Calculated properties

Q: What does HSE06 + one-dimensional multiphonon theory give for Zr replacing Ga in gallium monophosphide (total magnetic moment 1 μB for q = 0 and 2 μB for q = -1) (remark: other routes probably dominate; such values missed their lab check badly, and real capture can be far faster)?
A: The electron capture cross-section σn at 300 K via direct multiphonon emission, defect charge q = 0 before capture is 6.8e-17 cm², the electron capture cross-section σn at 150 K via direct multiphonon emission, defect charge q = 0 before capture is 2.8e-17 cm², the electron capture cross-section σn at 450 K via direct multiphonon emission, defect charge q = 0 before capture is 1.4e-16 cm², the electron capture coefficient Cn at 300 K by direct multiphonon capture, initial charge state 0 is 1.3e-09 cm³/s and the activation energy of the electron capture cross-section near 300 K, charge state 0 is 0.04 eV.

Task: estimate the HISS + one-dimensional multiphonon theory with HSE06 coupling result for the H interstitial in cubic boron monoarsenide (F4̄3m, no. 216) (spin state with total moment 1 μB for defect charge 0 and 0 μB for defect charge -1, metastable form of the defect at charge 0) (remark: from an extrapolated curve; such values missed their lab check badly, and real capture can be far faster).
Answer: electron capture cross-section σn at 300 K via direct multiphonon emission, defect charge q = 0 before capture 9.8e-20 cm²

Task: estimate the DD-r2SCAN + one-dimensional multiphonon theory with HSE06 coupling result for a native N interstitial in aluminium nitride (total magnetic moment 1 μB for q = 0 and 0 μB for q = -1) (remark: from an extrapolated curve; other routes probably dominate; such values missed their lab check badly, and real capture can be far faster).
Answer: direct MPE hole capture cross section at 300 K (initial charge -1) 1.9e-22 cm²

Task: estimate the r2SCAN + one-dimensional multiphonon theory with HSE06 coupling result for N replacing O in α-quartz germanium(IV) oxide (total magnetic moment 2 μB for q = +1 and 1 μB for q = 0) (remark: the same atoms are lower as another defect; from an extrapolated curve; other routes probably dominate; depends on where the coupling is taken; such values missed their lab check badly, and real capture can be far faster).
Answer: electron capture cross-section σn at 300 K via direct multiphonon emission, defect charge q = +1 before capture 6e-20 cm²

Task: estimate the HSE06 + one-dimensional multiphonon theory result for Si on La's site in hexagonal La2O3 (P-3m1) (net spin 0 μB at charge +1 and 1 μB at charge 0) (remark: one charge is never the lowest (negative U); depends on the cell's size; from an extrapolated curve; near or past the s-wave limit, so it only shows fast capture; such values missed their lab check badly, and real capture can be far faster).
Answer: electron capture cross-section σn at 300 K via direct multiphonon emission, defect charge q = +1 before capture 2.1e-14 cm², electron capture cross-section σn at 150 K via direct multiphonon emission, defect charge q = +1 before capture 2.3e-14 cm², electron capture cross-section σn at 450 K via direct multiphonon emission, defect charge q = +1 before capture 1.9e-14 cm², electron capture coefficient Cn at 300 K by direct multiphonon capture, initial charge state +1 2.4e-07 cm³/s and activation energy of the electron capture cross-section near 300 K, charge state +1 0.00 eV

Q: What does HISS + one-dimensional multiphonon theory with HSE06 coupling give for a complex of the O interstitial and the F interstitial in elemental silicon (spin state with total moment 1 μB for defect charge 0 and 0 μB for defect charge -1, metastable form of the defect at charge 0) (remark: one charge is never the lowest (negative U); from an extrapolated curve; near or past the s-wave limit, so it only shows fast capture; such values missed their lab check badly, and real capture can be far faster)?
A: The direct MPE hole capture cross section at 300 K (initial charge -1) is 8.1e-13 cm².

Q: What does HSE06 + one-dimensional multiphonon theory give for Mo replacing Ga in β-gallium sesquioxide (C2/m, no. 12) (6-fold O-coordinated Ga site, mean distance 2.00 Å, total magnetic moment 1 μB for q = +2 and 2 μB for q = +1) (remark: from an extrapolated curve; other routes probably dominate; depends on where the coupling is taken; such values missed their lab check badly, and real capture can be far faster)?
A: The electron capture cross-section σn at 300 K via direct multiphonon emission, defect charge q = +2 before capture is 2.1e-17 cm², the electron capture cross-section σn at 150 K via direct multiphonon emission, defect charge q = +2 before capture is 1.4e-17 cm², the electron capture cross-section σn at 450 K via direct multiphonon emission, defect charge q = +2 before capture is 4.6e-17 cm², the electron capture coefficient Cn at 300 K by direct multiphonon capture, initial charge state +2 is 4.6e-10 cm³/s and the activation energy of the electron capture cross-section near 300 K, charge state +2 is 0.04 eV.

Q: What does HSE06 + one-dimensional multiphonon theory give for Si on Sn's site in rutile SnO2 (P42/mnm) (net spin 1 μB at charge +1 and 0 μB at charge 0) (remark: the carrier changes its orbital on the way; from an extrapolated curve; such values missed their lab check badly, and real capture can be far faster)?
A: The direct MPE hole capture cross section at 300 K (initial charge 0) is 2.7e-15 cm², the direct MPE hole capture cross section at 150 K (initial charge 0) is 9.1e-16 cm², the direct MPE hole capture cross section at 450 K (initial charge 0) is 4.8e-15 cm², the hole capture coefficient Cp at 300 K by direct multiphonon capture, initial charge state 0 is 2.7e-08 cm³/s and the Ea of the hole-capture cross-section σp(T) around 300 K (initial charge state q = 0) is 0.04 eV.

Q: What does DD-r2SCAN + one-dimensional multiphonon theory with HSE06 coupling give for Mg on Si's site next to Mg on Si's site in 4H-SiC (P63mc) (on the hexagonal site of Si and the quasi-cubic site of Si, net spin 2 μB at charge 0 and 3 μB at charge -1, in a metastable form at charge -1) (remark: the spin is unsure; may be a broken-symmetry spin state; from an extrapolated curve; depends on where the coupling is taken; such values missed their lab check badly, and real capture can be far faster)?
A: The direct MPE hole capture cross section at 300 K (initial charge -1) is 5.8e-15 cm².

Task: estimate the r2SCAN + one-dimensional multiphonon theory with HSE06 coupling result for a complex of the H interstitial and Zr replacing Si in quartz (silicon(IV) oxide) (P3₂21, no. 154) (spin state with total moment 1 μB for defect charge 0 and 0 μB for defect charge -1, metastable form of the defect at charge -1) (remark: one charge is never the lowest (negative U); one vibration describes it poorly; such values missed their lab check badly, and real capture can be far faster).
Answer: electron capture cross-section σn at 300 K via direct multiphonon emission, defect charge q = 0 before capture 1.2e-16 cm²

Task: estimate the HISS + one-dimensional multiphonon theory with HSE06 coupling result for a complex of a native O interstitial and W replacing In in monoclinic indium gallium zinc oxide (P2/m, no. 10) (cation-ordered structure, In site coordinated by 6 O, average distance 2.19 Å, total magnetic moment 1 μB for q = +2 and 0 μB for q = +1, metastable configuration for q = +2) (remark: one charge is never the lowest (negative U); other routes probably dominate; such values missed their lab check badly, and real capture can be far faster).
Answer: electron capture cross-section σn at 300 K via direct multiphonon emission, defect charge q = +2 before capture 2.5e-17 cm² and direct MPE hole capture cross section at 300 K (initial charge +1) 2.7e-20 cm²

Q: What does HSE06 + one-dimensional multiphonon theory give for Fe on Ti's site in rutile TiO2 (P42/mnm) (net spin 3 μB at charge +1 and 4 μB at charge 0) (remark: one charge is never the lowest (negative U); the spin is unsure; a lower electronic state was found; depends on the cell's size; the host also self-traps holes; other routes probably dominate; such values missed their lab check badly, and real capture can be far faster)?
A: The direct MPE hole capture cross section at 300 K (initial charge 0) is 8.4e-19 cm², the direct MPE hole capture cross section at 150 K (initial charge 0) is 1.9e-19 cm², the direct MPE hole capture cross section at 450 K (initial charge 0) is 1.7e-18 cm², the hole capture coefficient Cp at 300 K by direct multiphonon capture, initial charge state 0 is 6e-12 cm³/s and the Ea of the hole-capture cross-section σp(T) around 300 K (initial charge state q = 0) is 0.05 eV.

Q: What does r2SCAN + one-dimensional multiphonon theory with HSE06 coupling give for a complex of B replacing Ga and As replacing N in gallium mononitride (total magnetic moment 1 μB for q = +1 and 0 μB for q = 0) (remark: from an extrapolated curve; near or past the s-wave limit, so it only shows fast capture; such values missed their lab check badly, and real capture can be far faster)?
A: The direct MPE hole capture cross section at 300 K (initial charge 0) is 3.5e-14 cm².

Q: What does DD-r2SCAN + one-dimensional multiphonon theory with HSE06 coupling give for Cu replacing Zr in monoclinic zirconium(IV) oxide (P2₁/c, no. 14) (total magnetic moment 1 μB for q = -2 and 0 μB for q = -3) (remark: such values missed their lab check badly, and real capture can be far faster)?
A: The electron capture cross-section σn at 300 K via direct multiphonon emission, defect charge q = -2 before capture is 1.1e-19 cm².

Q: What does DD-r2SCAN + one-dimensional multiphonon theory with HSE06 coupling give for a complex of the H interstitial and a Ga antisite on the As site in gallium monoarsenide (total magnetic moment 1 μB for q = 0 and 0 μB for q = -1) (remark: from an extrapolated curve; other routes probably dominate; such values missed their lab check badly, and real capture can be far faster)?
A: The direct MPE hole capture cross section at 300 K (initial charge -1) is 1.3e-15 cm².

Task: estimate the r2SCAN + one-dimensional multiphonon theory with HSE06 coupling result for a complex of the H interstitial and Mg replacing Hf in ordered Hf₀.₅Zr₀.₅O₂ (Pc, no. 7) (total magnetic moment 1 μB for q = -2 and 0 μB for q = -3) (remark: one charge is never the lowest (negative U); the pair isn't bound at some charges; one vibration describes it poorly; the host also self-traps holes; from an extrapolated curve; other routes probably dominate; such values missed their lab check badly, and real capture can be far faster).
Answer: direct MPE hole capture cross section at 300 K (initial charge -3) 8.9e-15 cm²

Q: What does DD-r2SCAN + one-dimensional multiphonon theory with HSE06 coupling give for a complex of an O vacancy and an In vacancy in bixbyite diindium trioxide (6-fold O-coordinated In site, mean distance 2.19 Å, total magnetic moment 1 μB for q = 0 and 0 μB for q = -1) (remark: one charge is never the lowest (negative U); the host also self-traps holes; from an extrapolated curve; such values missed their lab check badly, and real capture can be far faster)?
A: The direct MPE hole capture cross section at 300 K (initial charge -1) is 1.3e-15 cm².

Q: What does HISS + one-dimensional multiphonon theory with HSE06 coupling give for an Y vacancy in cubic yttrium sesquioxide (Ia3̄, no. 206) (6-fold O-coordinated Y site, mean distance 2.28 Å, total magnetic moment 1 μB for q = -2 and 0 μB for q = -3) (remark: one charge is never the lowest (negative U); the host also self-traps holes; from an extrapolated curve; near or past the s-wave limit, so it only shows fast capture; such values missed their lab check badly, and real capture can be far faster)?
A: The direct MPE hole capture cross section at 300 K (initial charge -3) is 6.6e-15 cm².

Task: estimate the HSE06 + one-dimensional multiphonon theory result for C on Al's site next to a vacancy of O in α-Al2O3 (R-3c) (net spin 1 μB at charge +2 and 0 μB at charge +1) (remark: one charge is never the lowest (negative U); a lower electronic state was found; one vibration describes it poorly; such values missed their lab check badly, and real capture can be far faster).
Answer: direct MPE hole capture cross section at 300 K (initial charge +1) 8.9e-19 cm², direct MPE hole capture cross section at 150 K (initial charge +1) 1.2e-19 cm², direct MPE hole capture cross section at 450 K (initial charge +1) 2.2e-18 cm², hole capture coefficient Cp at 300 K by direct multiphonon capture, initial charge state +1 7.1e-12 cm³/s and Ea of the hole-capture cross-section σp(T) around 300 K (initial charge state q = +1) 0.06 eV

Q: What does HSE06 + one-dimensional multiphonon theory give for a complex of the vacancy and substitutional O in cubic carbon (Fd3̄m, no. 227) (total magnetic moment 0 μB for q = +2 and 1 μB for q = +1) (remark: may be a broken-symmetry spin state; such values missed their lab check badly, and real capture can be far faster)?
A: The direct MPE hole capture cross section at 300 K (initial charge +1) is 2.4e-19 cm², the direct MPE hole capture cross section at 150 K (initial charge +1) is 2.8e-20 cm², the direct MPE hole capture cross section at 450 K (initial charge +1) is 6.6e-19 cm², the hole capture coefficient Cp at 300 K by direct multiphonon capture, initial charge state +1 is 3.6e-12 cm³/s and the Ea of the hole-capture cross-section σp(T) around 300 K (initial charge state q = +1) is 0.07 eV.

Q: What does HISS + one-dimensional multiphonon theory with HSE06 coupling give for C on Si's site next to Hf on Si's site in β-Si3N4 (P63/m) (net spin 1 μB at charge +1 and 0 μB at charge 0, in a metastable form at charge +1) (remark: near or past the s-wave limit, so it only shows fast capture; such values missed their lab check badly, and real capture can be far faster)?
A: The direct MPE hole capture cross section at 300 K (initial charge 0) is 2.3e-14 cm².

Task: estimate the DD-r2SCAN + one-dimensional multiphonon theory with HSE06 coupling result for Cr replacing B in cubic boron nitride (total magnetic moment 3 μB for q = 0 and 4 μB for q = -1) (remark: the carrier changes its orbital on the way; from an extrapolated curve; such values missed their lab check badly, and real capture can be far faster).
Answer: electron capture cross-section σn at 300 K via direct multiphonon emission, defect charge q = 0 before capture 1.3e-18 cm²

Q: What does r2SCAN + one-dimensional multiphonon theory with HSE06 coupling give for vanadium replacing Ti in antiferrodistortive strontium titanium trioxide (total magnetic moment 0 μB for q = +1 and 1 μB for q = 0) (remark: the carrier changes its orbital on the way; depends on the cell's size; may include a distortion of the host itself; such values missed their lab check badly, and real capture can be far faster)?
A: The direct MPE hole capture cross section at 300 K (initial charge 0) is 3.4e-18 cm².

Q: What does HSE06 + one-dimensional multiphonon theory give for Re replacing Zn in zinc monoxide (total magnetic moment 1 μB for q = +4 and 2 μB for q = +3) (remark: an unsure charge correction; the carrier changes its orbital on the way; from an extrapolated curve; other routes probably dominate; such values missed their lab check badly, and real capture can be far faster)?
A: The electron capture cross-section σn at 300 K via direct multiphonon emission, defect charge q = +4 before capture is 9.9e-21 cm², the electron capture cross-section σn at 150 K via direct multiphonon emission, defect charge q = +4 before capture is 4.3e-22 cm², the electron capture cross-section σn at 450 K via direct multiphonon emission, defect charge q = +4 before capture is 1.2e-19 cm², the electron capture coefficient Cn at 300 K by direct multiphonon capture, initial charge state +4 is 2.3e-13 cm³/s and the activation energy of the electron capture cross-section near 300 K, charge state +4 is 0.15 eV.